Relaxed structures from a DFT study of interstitial C near the interface of Al2O3 on 4H-SiC(0001)

They can include metastable forms and reference structures, such as a clean host or a free molecule. Learned potentials proposed many of the starting structures, and made any amorphous part.

A periodic cell (Al50C76H4O81Si75), relaxed in r2SCAN:
286
Lattice="11.0974 0 0 -0.4268 11.0892 0 0.2194 0.2714 24.2736" pbc="T T T"
C 8.099 0.81 0.241
C 10.274 3.09 0.244
C 7.273 3.746 0.231
C 4.237 4.431 0.18
C 6.454 6.655 0.227
C 0.401 8.214 0.18
C 5.559 9.64 0.181
C 2.549 10.482 0.245
C 5.124 1.522 0.322
C 3.403 7.506 0.252
C 8.646 8.919 0.262
C 11.027 0.101 0.355
C 2.152 2.323 0.36
C 1.256 5.245 0.4
C 9.423 5.983 0.431
Si 6.426 0.279 0.835
Si 8.549 2.526 0.839
Si 5.567 3.268 0.849
Si 4.705 6.184 0.761
Si 6.855 8.402 0.794
Si 0.828 9.911 0.838
Si 0.392 1.857 0.9
Si 7.695 5.447 0.91
Si 1.671 7.028 0.86
Si 3.889 9.208 0.877
Si 3.443 1.073 0.967
Si 2.594 4.049 1.002
Si 9.884 7.705 0.978
Si 8.896 10.69 0.961
Si 10.665 4.751 1.069
C 4.701 6.224 2.704
C 6.869 8.439 2.72
C 6.417 0.295 2.755
C 3.43 1.058 2.818
C 0.448 1.804 2.786
C 8.562 2.53 2.761
C 5.565 3.269 2.759
C 2.58 4.02 2.849
C 7.699 5.473 2.798
C 1.718 6.973 2.771
C 9.849 7.708 2.84
C 3.852 9.204 2.761
C 0.872 9.931 2.751
C 8.964 10.656 2.824
C 10.681 4.745 2.897
Si 1.718 0.557 3.414
Si 9.826 1.305 3.421
Si 6.851 2.028 3.384
Si 3.877 2.787 3.436
Si 5.984 4.997 3.393
Si 3.012 5.76 3.412
Si 8.127 7.206 3.412
Si 5.147 7.947 3.356
Si 2.149 8.698 3.399
Si 10.266 9.437 3.429
Si 7.259 10.158 3.412
Si 4.298 10.909 3.417
Si 0.875 3.514 3.468
Si 8.961 4.241 3.453
Si 0.029 6.484 3.463
C 1.729 0.556 5.306
C 9.841 1.304 5.314
C 6.852 2.032 5.291
C 3.873 2.778 5.321
C 0.883 3.511 5.342
C 8.979 4.251 5.335
C 5.993 5 5.294
C 3.017 5.744 5.309
C 0.032 6.476 5.34
C 8.132 7.215 5.308
C 5.148 7.95 5.272
C 2.16 8.692 5.3
C 10.275 9.438 5.315
C 7.274 10.161 5.304
C 4.292 10.907 5.306
Si 6.427 0.307 5.926
Si 3.44 1.05 5.93
Si 0.454 1.785 5.945
Si 8.551 2.527 5.941
Si 5.585 3.274 5.928
Si 2.595 4.015 5.942
Si 7.701 5.491 5.936
Si 4.724 6.233 5.928
Si 1.74 6.969 5.947
Si 9.842 7.712 5.938
Si 6.849 8.441 5.931
Si 3.871 9.181 5.925
Si 0.885 9.92 5.936
Si 8.985 10.663 5.93
Si 10.695 4.747 5.954
C 6.428 0.304 7.81
C 3.447 1.052 7.813
C 0.466 1.782 7.826
C 8.556 2.526 7.828
C 5.594 3.278 7.815
C 2.601 4.011 7.829
C 10.703 4.744 7.835
C 7.717 5.495 7.82
C 4.732 6.232 7.821
C 1.744 6.959 7.833
C 9.848 7.713 7.816
C 6.853 8.441 7.821
C 3.875 9.181 7.822
C 0.894 9.912 7.82
C 8.991 10.664 7.814
Si 8.127 0.795 8.446
Si 5.161 1.549 8.43
Si 10.271 3.009 8.444
Si 4.313 4.505 8.449
Si 10.71 11.139 8.443
Si 2.177 2.283 8.452
Si 7.296 3.785 8.468
Si 1.316 5.233 8.467
Si 9.424 5.994 8.457
Si 6.442 6.717 8.47
Si 3.451 7.458 8.462
Si 0.46 8.186 8.46
Si 8.562 8.937 8.451
Si 5.582 9.671 8.469
Si 2.597 10.419 8.455
C 8.117 0.788 10.341
C 5.167 1.56 10.3
C 10.266 2.995 10.322
C 4.32 4.496 10.346
C 9.447 6.008 10.329
C 8.565 8.943 10.33
C 10.721 11.124 10.326
C 2.189 2.287 10.361
C 7.313 3.803 10.386
C 1.321 5.214 10.375
C 6.453 6.713 10.359
C 3.447 7.453 10.361
C 0.475 8.174 10.357
C 5.579 9.668 10.38
C 2.602 10.43 10.357
Si 0.467 1.769 10.909
Si 8.554 2.51 10.899
Si 5.611 3.272 10.937
Si 8.993 10.66 10.92
Si 6.404 0.313 10.979
Si 3.48 1.069 10.956
Si 2.618 4.008 10.954
Si 10.682 4.734 10.952
Si 7.775 5.55 11.049
Si 4.751 6.228 10.959
Si 1.744 6.929 10.975
Si 9.852 7.729 10.973
Si 6.866 8.432 11.016
Si 3.871 9.176 10.963
Si 0.903 9.894 10.96
H 0.495 1.721 12.385
O 10.574 4.664 12.536
H 4.71 6.197 12.453
O 6.207 0.405 12.617
O 3.625 1.151 12.629
O 8.455 2.44 12.561
O 5.601 3.182 12.611
O 2.779 4.012 12.635
O 1.836 6.884 12.639
O 9.757 7.9 12.629
O 6.914 8.303 12.615
O 3.76 9.271 12.617
O 0.905 9.71 12.611
O 9.087 10.733 12.555
O 7.99 5.718 12.679
Al 4.282 10.859 13.502
Al 4.001 2.869 13.565
Al 8.114 7.431 13.571
Al 6.915 2.31 13.717
Al 9.359 4.092 13.669
Al 2.065 8.505 13.664
Al 10.18 9.432 13.707
Al 9.588 1.043 13.76
Al 2.59 5.426 13.918
O 10.34 2.62 14.156
O 10.488 11.117 14.436
O 7.985 1.014 14.598
O 5.102 1.854 14.62
O 7.732 3.745 14.571
O 8.72 8.894 14.637
O 2.771 10.156 14.608
O 3.952 4.365 14.735
O 2.942 7.095 14.705
O 0.528 8.803 14.788
Al 1.117 11.02 14.842
O 2.046 1.665 14.867
O 1.287 4.562 14.928
Al 0.737 2.809 15.044
O 9.765 5.228 15.054
O 5.255 10.356 15.075
O 7.622 6.813 15.249
Al 7.911 5.112 15.707
Al 6.717 11.152 15.764
Al 0.165 5.522 15.928
Al 3.929 9.574 16.027
Al 8.176 8.357 16.241
Al 4.761 1.411 16.279
Al 4.466 4.409 16.419
Al 2.896 7.169 16.463
O 11.017 2.396 16.646
O 1.037 6.901 16.587
Al 0.43 8.627 16.631
O 0.645 10.66 16.628
O 6.256 4.384 16.736
O 4.596 7.968 16.811
O 6.432 1.379 16.854
O 2.393 8.889 16.855
O 7.427 10.021 16.911
O 3.62 11.07 16.998
O 9.743 8.439 17.144
O 4.116 2.803 17.181
O 3.284 5.553 17.249
O 8.836 4.986 17.297
Al 0.414 0.985 17.538
O 0.35 4.751 17.575
Al 6.881 2.933 17.667
Al 10.056 3.596 17.705
O 7.302 7.407 17.739
Al 2.072 10.498 17.774
O 8.575 2.557 17.974
O 2.03 1.163 18.226
Al 5.635 7.743 18.235
Al 1.876 5.231 18.37
Al 8.549 6.32 18.38
O 0.601 8.927 18.597
Al 3.362 2.206 18.677
Al 7.119 10.29 18.679
O 10.514 0.315 18.866
O 5.554 9.462 18.889
Al 9.947 8.763 18.988
O 2.385 3.65 19.178
O 10.58 2.851 19.274
O 6.185 3.404 19.343
Al 9.159 1.582 19.392
O 9.819 7.015 19.368
O 2.648 10.072 19.36
O 7.427 0.805 19.487
O 4.661 1.172 19.504
O 5.365 6.428 19.545
O 8.247 9.284 19.534
O 1.732 6.463 19.681
Al 4.305 10.438 19.685
O 8.082 5.394 19.798
Al 1.857 8.391 19.783
Al 6.419 5.047 19.994
Al 1.005 2.977 20.099
Al 6.037 1.985 20.478
O 3.513 8.207 20.491
Al 10.705 11.249 20.685
O 1.632 1.467 20.813
O 10.225 9.451 20.829
Al 9.419 6.186 20.939
O 9.668 1.163 21.058
Al 4.443 6.929 21.096
O 0.69 4.243 21.228
Al 1.502 5.863 21.448
Al 8.519 9.132 21.37
O 4.562 10.354 21.444
O 1.44 8.924 21.479
O 4.437 2.59 21.598
O 3.416 5.512 21.62
O 10.985 6.812 21.735
O 8.278 7.35 21.669
O 7.308 2.303 21.79
O 6.414 5.123 21.823
O 5.768 7.921 21.867
Al 2.983 1.464 22.041
O 9.238 4.662 22.044
Al 3.06 9.342 22.019
O 7.378 10.373 21.976
O 0.159 11.082 22.408
Al 8.683 0.848 22.537
Al 7.646 3.9 22.537
Al -0.008 8.532 22.459
Al 5.831 9.666 22.484
Al 3.926 4.074 22.612
Al 6.885 6.777 22.574
Al 10.841 4.234 22.762
O 2.762 10.976 22.99
O 3.514 8.013 23.082
O 9.35 9.127 23.114
O 2.558 2.797 23.153
O 1.22 5.278 23.248
C 10.806 0.397 23.255
H 5.353 1.771 23.501
H 9.7 6.299 23.617

A periodic cell (Al50C76H4O81Si75), relaxed in r2SCAN:
286
Lattice="11.0974 0 0 -0.4268 11.0892 0 0.2194 0.2714 24.2736" pbc="T T T"
C 8.156 0.796 0.13
C 10.304 3.087 0.228
C 7.291 3.738 0.215
C 4.262 4.429 0.171
C 6.474 6.651 0.219
C 0.422 8.171 0.228
C 5.578 9.623 0.175
C 5.155 1.512 0.316
C 3.425 7.508 0.255
C 8.676 8.92 0.256
C 2.588 10.47 0.255
C 0.033 0.087 0.401
C 2.192 2.319 0.378
C 1.282 5.223 0.386
C 9.441 5.971 0.428
Si 6.462 0.261 0.804
Si 8.584 2.522 0.796
Si 5.588 3.262 0.842
Si 4.728 6.182 0.758
Si 6.879 8.397 0.789
Si 0.429 1.877 0.912
Si 7.714 5.441 0.901
Si 1.697 7 0.866
Si 3.915 9.199 0.892
Si 0.884 9.857 0.885
Si 8.938 10.688 0.904
Si 3.474 1.06 0.98
Si 2.625 4.044 1.004
Si 9.903 7.687 0.988
Si 10.69 4.743 1.059
C 6.454 0.29 2.728
C 8.586 2.517 2.731
C 4.725 6.217 2.703
C 6.895 8.431 2.714
C 3.46 1.049 2.825
C 0.478 1.802 2.791
C 5.588 3.262 2.751
C 7.72 5.464 2.789
C 1.748 6.958 2.777
C 9.867 7.699 2.844
C 3.882 9.195 2.772
C 0.914 9.912 2.778
C 9.001 10.662 2.78
C 2.608 4.015 2.851
C 10.706 4.737 2.889
Si 1.748 0.548 3.421
Si 9.852 1.302 3.409
Si 6.878 2.022 3.369
Si 3.902 2.78 3.438
Si 8.984 4.231 3.437
Si 6.006 4.989 3.388
Si 3.039 5.75 3.418
Si 8.148 7.197 3.41
Si 5.175 7.939 3.357
Si 2.183 8.68 3.416
Si 10.292 9.43 3.421
Si 7.294 10.152 3.391
Si 4.331 10.901 3.413
Si 0.901 3.511 3.47
Si 0.053 6.475 3.463
C 1.75 0.549 5.309
C 9.861 1.297 5.303
C 6.873 2.024 5.279
C 3.894 2.77 5.32
C 0.904 3.505 5.342
C 8.998 4.24 5.323
C 6.012 4.99 5.289
C 3.038 5.735 5.312
C 0.051 6.468 5.339
C 8.149 7.204 5.304
C 5.169 7.941 5.271
C 2.183 8.68 5.309
C 10.292 9.433 5.308
C 7.299 10.155 5.288
C 4.318 10.899 5.301
Si 6.45 0.299 5.92
Si 3.462 1.041 5.93
Si 0.473 1.778 5.944
Si 8.57 2.518 5.934
Si 5.605 3.265 5.924
Si 2.615 4.006 5.944
Si 7.719 5.481 5.93
Si 4.744 6.224 5.929
Si 9.859 7.705 5.933
Si 6.869 8.434 5.926
Si 3.893 9.172 5.927
Si 0.903 9.912 5.936
Si 9.005 10.658 5.925
Si 10.712 4.738 5.951
Si 1.759 6.959 5.95
C 6.443 0.295 7.805
C 3.462 1.042 7.812
C 0.478 1.775 7.825
C 8.568 2.518 7.822
C 5.608 3.268 7.811
C 2.614 4.001 7.827
C 10.714 4.735 7.831
C 7.731 5.486 7.812
C 4.746 6.223 7.819
C 1.758 6.949 7.833
C 9.861 7.706 7.81
C 6.868 8.435 7.814
C 3.888 9.174 7.822
C 0.906 9.903 7.819
C 9.004 10.658 7.809
Si 8.138 0.788 8.445
Si 5.174 1.54 8.431
Si 10.281 3.001 8.444
Si 4.326 4.496 8.447
Si 8.574 8.931 8.447
Si 10.721 11.131 8.442
Si 2.19 2.274 8.452
Si 7.309 3.777 8.463
Si 1.328 5.223 8.464
Si 9.436 5.986 8.451
Si 6.456 6.708 8.465
Si 3.464 7.449 8.462
Si 0.472 8.177 8.457
Si 5.594 9.662 8.467
Si 2.609 10.411 8.457
C 8.117 0.781 10.34
C 5.174 1.551 10.302
C 10.269 2.987 10.325
C 4.326 4.488 10.343
C 9.454 6.001 10.321
C 8.571 8.937 10.324
C 10.725 11.117 10.325
C 2.196 2.279 10.36
C 7.318 3.796 10.378
C 1.327 5.205 10.368
C 6.463 6.703 10.352
C 3.454 7.443 10.361
C 0.481 8.164 10.351
C 5.583 9.655 10.374
C 2.608 10.422 10.361
Si 0.473 1.762 10.91
Si 8.551 2.503 10.903
Si 5.617 3.266 10.933
Si 10.689 4.728 10.948
Si 8.995 10.655 10.917
Si 6.403 0.296 10.986
Si 3.485 1.063 10.962
Si 2.622 4.002 10.952
Si 7.785 5.54 11.043
Si 4.76 6.219 10.957
Si 1.749 6.92 10.972
Si 9.856 7.722 10.968
Si 6.872 8.423 11.008
Si 3.875 9.165 10.967
Si 0.905 9.883 10.959
H 0.506 1.714 12.384
H 4.725 6.19 12.449
O 10.585 4.673 12.531
O 6.181 0.354 12.618
O 3.625 1.149 12.638
O 8.429 2.445 12.563
O 5.6 3.19 12.605
O 2.769 4.014 12.632
O 1.829 6.872 12.635
O 9.751 7.898 12.621
O 6.912 8.287 12.607
O 3.751 9.258 12.621
O 0.889 9.69 12.605
O 9.073 10.738 12.551
O 8.008 5.697 12.675
Al 4.25 10.834 13.491
Al 3.996 2.892 13.569
Al 8.119 7.431 13.566
Al 9.348 4.123 13.658
Al 2.017 8.491 13.68
Al 10.174 9.439 13.699
Al 9.567 1.055 13.755
Al 6.902 2.359 13.751
Al 2.556 5.431 13.924
O 10.324 2.633 14.129
O 10.489 11.133 14.412
O 7.962 1.032 14.603
O 5.12 1.928 14.636
O 7.733 3.771 14.59
O 8.706 8.91 14.621
O 2.723 10.151 14.612
O 3.931 4.393 14.728
O 2.888 7.094 14.72
O 0.481 8.765 14.782
O 2.043 1.701 14.864
O 1.264 4.57 14.946
Al 1.106 11.069 14.864
Al 0.709 2.823 15.041
O 9.758 5.246 15.045
O 5.163 10.446 15.133
O 7.613 6.827 15.236
Al 7.928 5.142 15.724
Al 6.687 11.179 15.772
Al 0.138 5.513 15.962
Al 3.842 9.611 16.075
Al 8.149 8.384 16.224
Al 4.73 1.381 16.257
Al 4.439 4.402 16.413
Al 2.856 7.166 16.478
O 10.967 2.41 16.619
O 0.992 6.899 16.617
Al 0.379 8.622 16.614
O 0.602 10.682 16.607
O 6.228 4.389 16.744
O 4.549 7.985 16.8
O 6.393 1.381 16.879
O 2.341 8.885 16.881
O 7.381 10.019 16.887
O 3.484 11.114 17.043
O 4.05 2.784 17.141
O 9.706 8.451 17.15
O 8.874 5.065 17.308
O 3.256 5.54 17.258
Al 0.242 0.956 17.531
O 0.341 4.724 17.616
Al 6.843 2.947 17.667
Al 10.034 3.589 17.729
O 7.294 7.442 17.712
Al 1.918 10.461 17.865
O 8.527 2.622 18.022
Al 5.627 7.767 18.198
O 1.84 1.126 18.354
Al 1.874 5.181 18.394
Al 8.633 6.462 18.36
O 9.677 11.259 18.531
Al 3.27 2.135 18.591
O 0.591 9.035 18.584
Al 7.11 10.311 18.665
O 5.528 9.491 18.831
Al 9.909 9.023 18.988
O 10.605 2.674 19.23
O 2.369 3.584 19.197
Al 9.124 1.485 19.339
O 6.173 3.439 19.339
O 9.823 7.207 19.417
O 2.616 10.081 19.424
O 7.342 0.821 19.509
O 4.581 1.185 19.484
O 5.387 6.422 19.487
O 8.172 9.292 19.585
Al 4.285 10.443 19.649
O 1.702 6.443 19.663
Al 1.842 8.355 19.748
O 8.138 5.484 19.766
Al 6.482 5.086 19.939
Al 0.986 2.901 20.11
Al 5.936 2.021 20.428
O 3.537 8.175 20.406
Al 9.419 6.266 20.93
O 10.211 9.641 20.859
O 1.497 1.434 21.035
Al 4.454 6.893 21.01
O 9.559 1.152 21.096
O 0.664 4.237 21.186
Al 11.11 0.278 21.319
Al 1.471 5.887 21.438
Al 8.514 9.172 21.382
O 4.548 10.324 21.401
O 1.474 8.703 21.47
O 4.422 2.597 21.584
O 3.412 5.52 21.599
O 8.279 7.392 21.711
O 7.194 2.317 21.794
O 6.436 5.134 21.779
O 10.951 6.802 21.782
O 5.746 7.874 21.833
O 9.221 4.665 22.025
Al 3.06 9.306 21.959
O 7.277 10.355 21.957
Al 3.026 1.46 22.079
Al 8.284 0.932 22.366
Al 7.636 3.936 22.521
Al 0.033 8.569 22.515
Al 5.759 9.593 22.477
Al 3.915 4.094 22.603
Al 6.883 6.776 22.563
Al 10.833 4.243 22.734
O 0.517 10.56 22.675
O 2.876 10.981 23.007
O 3.573 8.077 23.099
O 9.353 9.189 23.113
O 2.595 2.796 23.177
O 1.247 5.255 23.23
C 11.251 0.344 23.28
H 5.351 1.774 23.495
H 9.722 6.302 23.614

A periodic cell (Al50C76H4O81Si75), relaxed in r2SCAN:
286
Lattice="11.0974 0 0 -0.4268 11.0892 0 0.2194 0.2714 24.2736" pbc="T T T"
C 8.032 0.813 0.156
C 10.318 3.04 0.243
C 7.304 3.736 0.224
C 4.279 4.453 0.165
C 6.468 6.627 0.23
C 0.416 8.232 0.204
C 5.59 9.604 0.193
C 5.139 1.528 0.303
C 3.421 7.491 0.281
C 8.61 8.807 0.251
C 2.669 10.428 0.32
C 2.283 2.384 0.389
C 1.274 5.233 0.387
C 9.455 5.958 0.432
Si 6.404 0.27 0.813
Si 8.567 2.499 0.813
Si 5.59 3.27 0.831
Si 4.73 6.172 0.767
Si 6.85 8.347 0.808
Si 0.545 1.912 0.902
Si 7.72 5.431 0.907
Si 1.687 7.016 0.866
Si 3.949 9.168 0.917
Si 0.965 9.892 0.884
Si 8.731 10.602 0.854
Si 3.509 1.071 0.996
Si 2.664 4.092 0.994
Si 9.904 7.683 0.996
Si 10.694 4.724 1.067
C 6.436 0.286 2.738
C 8.582 2.513 2.738
C 5.588 3.261 2.749
C 4.726 6.216 2.714
C 6.889 8.422 2.726
C 9.005 10.653 2.719
C 3.465 1.048 2.838
C 0.486 1.793 2.774
C 2.609 4.019 2.845
C 7.722 5.461 2.795
C 1.736 6.961 2.777
C 9.871 7.693 2.846
C 3.882 9.186 2.79
C 0.896 9.928 2.765
C 10.704 4.73 2.894
Si 1.751 0.552 3.424
Si 9.853 1.295 3.378
Si 6.87 2.019 3.372
Si 3.903 2.784 3.439
Si 8.982 4.225 3.443
Si 6.006 4.986 3.393
Si 3.038 5.753 3.42
Si 8.148 7.191 3.416
Si 5.172 7.931 3.377
Si 2.175 8.681 3.412
Si 10.285 9.429 3.403
Si 7.285 10.15 3.382
Si 4.326 10.896 3.43
Si 0.904 3.51 3.465
Si 0.05 6.469 3.468
C 1.751 0.549 5.308
C 9.861 1.291 5.282
C 6.87 2.023 5.281
C 3.893 2.773 5.322
C 0.904 3.503 5.337
C 8.997 4.238 5.327
C 6.011 4.99 5.294
C 3.036 5.738 5.314
C 0.049 6.466 5.341
C 8.149 7.203 5.307
C 5.168 7.94 5.284
C 2.177 8.683 5.305
C 10.288 9.435 5.294
C 7.301 10.156 5.279
C 4.315 10.898 5.312
Si 6.45 0.299 5.921
Si 3.461 1.043 5.933
Si 0.47 1.776 5.936
Si 8.57 2.514 5.929
Si 5.604 3.265 5.927
Si 2.614 4.007 5.944
Si 7.719 5.479 5.934
Si 4.743 6.223 5.936
Si 9.858 7.706 5.932
Si 6.87 8.434 5.928
Si 3.89 9.172 5.933
Si 0.899 9.913 5.932
Si 9.005 10.658 5.918
Si 10.711 4.736 5.952
Si 1.757 6.96 5.951
C 6.444 0.296 7.805
C 3.461 1.044 7.812
C 0.476 1.776 7.817
C 8.569 2.517 7.818
C 5.608 3.27 7.813
C 2.614 4.004 7.827
C 10.715 4.736 7.83
C 7.731 5.487 7.816
C 4.746 6.224 7.825
C 1.759 6.952 7.834
C 9.862 7.709 7.808
C 6.868 8.438 7.817
C 3.887 9.174 7.825
C 0.904 9.905 7.814
C 9.004 10.659 7.803
Si 8.14 0.788 8.444
Si 5.175 1.541 8.43
Si 2.188 2.277 8.448
Si 10.281 3.002 8.44
Si 8.576 8.934 8.448
Si 10.72 11.133 8.438
Si 7.308 3.777 8.466
Si 4.326 4.497 8.451
Si 1.328 5.227 8.466
Si 9.437 5.988 8.451
Si 6.456 6.711 8.469
Si 3.464 7.451 8.468
Si 0.472 8.179 8.456
Si 5.593 9.665 8.472
Si 2.607 10.412 8.454
C 8.121 0.782 10.338
C 5.173 1.554 10.298
C 10.271 2.989 10.317
C 4.326 4.491 10.346
C 9.455 6.005 10.321
C 0.483 8.167 10.348
C 8.574 8.941 10.325
C 10.727 11.12 10.32
C 2.194 2.284 10.353
C 7.317 3.797 10.385
C 1.328 5.211 10.369
C 6.464 6.708 10.355
C 3.457 7.45 10.367
C 5.585 9.663 10.383
C 2.607 10.423 10.353
Si 3.482 1.064 10.948
Si 0.474 1.765 10.906
Si 8.558 2.504 10.899
Si 5.613 3.266 10.944
Si 10.689 4.729 10.945
Si 9 10.658 10.92
Si 6.407 0.307 10.986
Si 2.621 4.005 10.952
Si 7.785 5.544 11.045
Si 4.761 6.222 10.961
Si 1.751 6.926 10.977
Si 9.861 7.725 10.969
Si 6.876 8.428 11.012
Si 3.875 9.175 10.976
Si 0.906 9.886 10.954
H 0.503 1.721 12.381
O 10.579 4.662 12.527
H 4.726 6.191 12.454
O 6.198 0.401 12.623
O 3.611 1.149 12.616
O 8.448 2.434 12.558
O 5.586 3.176 12.615
O 2.764 4.016 12.63
O 1.838 6.886 12.641
O 9.766 7.901 12.622
O 6.925 8.299 12.61
O 3.749 9.283 12.628
O 0.893 9.692 12.598
O 9.093 10.74 12.555
O 8.007 5.71 12.675
Al 4.259 10.883 13.52
Al 3.954 2.861 13.576
Al 8.132 7.438 13.566
Al 6.903 2.316 13.715
Al 9.349 4.11 13.659
Al 2.051 8.528 13.675
Al 10.193 9.454 13.7
Al 9.579 1.056 13.767
Al 2.571 5.444 13.918
O 10.329 2.637 14.151
O 10.501 11.145 14.429
O 7.968 1.014 14.598
O 5.057 1.839 14.612
O 7.724 3.751 14.564
O 8.736 8.9 14.626
O 2.741 10.186 14.619
O 3.923 4.374 14.734
O 2.911 7.11 14.722
O 2.074 1.717 14.838
O 0.515 8.839 14.799
O 1.268 4.585 14.919
Al 1.111 11.077 14.9
Al 0.734 2.828 15.03
O 9.75 5.249 15.034
O 5.205 10.373 15.106
O 7.61 6.831 15.236
Al 7.89 5.129 15.694
Al 6.68 11.166 15.767
Al 0.145 5.543 15.92
Al 3.87 9.606 16.064
Al 8.16 8.373 16.224
Al 4.707 1.421 16.278
Al 4.428 4.42 16.419
Al 2.848 7.18 16.483
O 11.051 2.393 16.623
O 0.988 6.93 16.581
Al 0.405 8.653 16.626
O 6.223 4.399 16.691
O 0.632 10.754 16.68
O 6.384 1.4 16.822
O 4.538 7.981 16.836
O 2.337 8.911 16.863
O 7.39 10.001 16.883
O 3.532 11.113 17.032
O 9.725 8.482 17.147
O 4.057 2.814 17.189
O 8.837 5.021 17.274
O 3.238 5.548 17.266
Al 6.869 2.949 17.608
O 0.341 4.757 17.562
Al 0.366 1.043 17.661
Al 10.061 3.602 17.652
O 7.276 7.414 17.731
O 8.573 2.58 17.855
Al 2.005 10.488 17.863
Al 5.604 7.741 18.238
Al 1.851 5.188 18.407
Al 8.552 6.353 18.366
O 1.958 1.154 18.459
O 0.587 8.996 18.63
Al 3.352 2.212 18.71
Al 7.103 10.236 18.657
O 10.386 0.251 18.881
O 5.524 9.447 18.912
Al 9.924 8.828 18.981
O 10.622 2.74 19.155
O 2.337 3.603 19.249
O 7.413 0.756 19.345
Al 9.043 1.56 19.252
O 6.259 3.436 19.26
O 9.816 7.061 19.366
O 2.704 10.021 19.378
O 5.342 6.422 19.549
O 8.224 9.247 19.547
O 4.64 1.225 19.55
O 1.674 6.444 19.679
Al 4.327 10.505 19.721
O 8.099 5.392 19.768
Al 1.813 8.409 19.826
Al 6.424 5.053 19.988
Al 0.955 2.855 20.136
Al 5.866 2.196 20.518
O 3.408 8.132 20.585
Al 10.787 0.234 20.813
Al 9.405 6.168 20.907
O 10.166 9.527 20.919
O 9.401 1.353 20.965
O 1.17 1.302 21.113
Al 4.42 6.893 21.104
O 0.655 4.178 21.224
O 4.678 3.083 21.427
Al 1.493 5.812 21.431
Al 8.464 9.082 21.378
O 1.368 9.03 21.526
O 4.531 10.295 21.465
O 8.247 7.312 21.617
O 3.345 5.551 21.66
O 10.983 6.786 21.727
O 7.193 2.294 21.816
O 6.473 5.162 21.813
O 5.742 7.878 21.878
O 7.298 10.324 21.939
O 9.224 4.643 22.039
Al 3.045 9.3 22.029
Al 8.341 0.912 22.363
Al 7.614 3.91 22.528
Al -0.042 8.461 22.485
Al 5.772 9.602 22.496
Al 3.924 4.09 22.578
Al 6.888 6.762 22.574
O 10.257 0.255 22.713
Al 2.029 1.088 22.685
Al 10.816 4.209 22.757
O 2.662 2.715 23.145
O 3.527 8.013 23.126
O 9.285 8.915 23.131
O 2.753 10.832 23.082
O 1.206 5.239 23.244
H 5.287 1.774 23.482
H 9.721 6.281 23.618
C 10.254 11.323 23.922
C 0.877 0.562 24.22
